Computed values

Compound	Symmetry	Method	Result
Pd₁₄AlSn	P4/mmm	DFT-r2SCAN	V_zz(Al) -0.64 ×10²¹ V/m²; η_Q(Al) 0.00; absolute value of the nuclear quadrupole coupling constant of aluminum 2.27 MHz; maximum aluminum nuclear quadrupole resonance (NQR) frequency 0.680 MHz; V_zz(Sn) -2.69 ×10²¹ V/m²; η_Q(Sn) 0.00
TaIr2	I41/amd	DFT-r2SCAN	first-neighbor distance r(Ta–Ir) 2.70 Å
CsKHgBr₄	P2₁/m	r2SCAN+rVV10	E above hull 16 meV atom⁻¹; cohesive energy per atom 2.59 eV/atom; crystal density 4.45 g cm⁻³; SOC-corrected formation energy -1.396 eV/atom
Pd2In2Sn	Pmmn	DFT-r2SCAN	shear modulus 32.6 GPa; Young's modulus (Y) 88.3 GPa; Poisson's ratio (μ) 0.35; crystal density 9.16 g cm⁻³; bulk modulus under hydrostatic loading 99.8 GPa; universal elastic anisotropy (A_U) 0.17